Simulation summary

ordered Ba0.5Ca0.5Cu5 (space group Pmmm) by r²SCAN → imaginary dielectric function ε_2 (interband only) at 0.5 eV 115, imaginary dielectric function ε_2 (interband only) at 0.75 eV 49, imaginary dielectric function ε_2 (interband only) at 1 eV 30, imaginary dielectric function ε_2 (interband only) at 1.25 eV 21, imaginary dielectric function ε_2 (interband only) at 1.5 eV 14, imaginary dielectric function ε_2 (interband only) at 2 eV 9.5
antiperovskite InPr3N by r2SCAN+rVV10 → imaginary dielectric function ε_2 (interband only) at 0.5 eV 0.05, imaginary dielectric function ε_2 (interband only) at 0.75 eV 1.6, imaginary dielectric function ε_2 (interband only) at 1 eV 12, imaginary dielectric function ε_2 (interband only) at 1.25 eV 19, imaginary dielectric function ε_2 (interband only) at 1.5 eV 20, imaginary dielectric function ε_2 (interband only) at 2 eV 31
Ag2SeBr5 (space group Cmcm) by r2SCAN+rVV10 → imaginary dielectric function ε_2 (interband only) at 0.5 eV 0.00, imaginary dielectric function ε_2 (interband only) at 0.75 eV 0.02, imaginary dielectric function ε_2 (interband only) at 1 eV 0.11, imaginary dielectric function ε_2 (interband only) at 1.25 eV 0.21, imaginary dielectric function ε_2 (interband only) at 1.5 eV 0.62, imaginary dielectric function ε_2 (interband only) at 2 eV 3.2
Zn4AuCu5 (space group P4/mmm) by r²SCAN → imaginary dielectric function ε_2 (interband only) at 3 eV 8.4, imaginary dielectric function ε_2 (interband only) at 5 eV 5.5
SnSc4C2Te (space group P-6m2) by r²SCAN → imaginary dielectric function ε_2 (interband only) at 3 eV 9.2, imaginary dielectric function ε_2 (interband only) at 5 eV 8.2
CaRh2PdB (space group P4/mmm) by r²SCAN → imaginary dielectric function ε_2 (interband only) at 0.5 eV 22, imaginary dielectric function ε_2 (interband only) at 0.75 eV 16, imaginary dielectric function ε_2 (interband only) at 1 eV 15, imaginary dielectric function ε_2 (interband only) at 1.25 eV 22, imaginary dielectric function ε_2 (interband only) at 1.5 eV 30, imaginary dielectric function ε_2 (interband only) at 2 eV 25
Zn4Au (space group I4/m) by r²SCAN → imaginary dielectric function ε_2 (interband only) at 0.5 eV 63, imaginary dielectric function ε_2 (interband only) at 0.75 eV 79, imaginary dielectric function ε_2 (interband only) at 1 eV 71, imaginary dielectric function ε_2 (interband only) at 1.25 eV 50, imaginary dielectric function ε_2 (interband only) at 1.5 eV 35, imaginary dielectric function ε_2 (interband only) at 2 eV 19
InAuPtZr (space group F-43m) by r²SCAN → imaginary dielectric function ε_2 (interband only) at 0.5 eV 23, imaginary dielectric function ε_2 (interband only) at 0.75 eV 33, imaginary dielectric function ε_2 (interband only) at 1 eV 32, imaginary dielectric function ε_2 (interband only) at 1.25 eV 25, imaginary dielectric function ε_2 (interband only) at 1.5 eV 28, imaginary dielectric function ε_2 (interband only) at 2 eV 15
Pd8GeP2 (space group C2/m) by r²SCAN → imaginary dielectric function ε_2 (interband only) at 3 eV 11, imaginary dielectric function ε_2 (interband only) at 5 eV 7.2
AgCuSe2 (space group C2/m) by r²SCAN → imaginary dielectric function ε_2 (interband only) at 3 eV 2.9, imaginary dielectric function ε_2 (interband only) at 5 eV 9.1
InAuHf6 (space group Pm-3) by r²SCAN → imaginary dielectric function ε_2 (interband only) at 3 eV 11, imaginary dielectric function ε_2 (interband only) at 5 eV 7.0
Al8La3Ca (space group R3m) by r²SCAN → imaginary dielectric function ε_2 (interband only) at 0.5 eV 72, imaginary dielectric function ε_2 (interband only) at 0.75 eV 66, imaginary dielectric function ε_2 (interband only) at 1 eV 47, imaginary dielectric function ε_2 (interband only) at 1.25 eV 37, imaginary dielectric function ε_2 (interband only) at 1.5 eV 36, imaginary dielectric function ε_2 (interband only) at 2 eV 26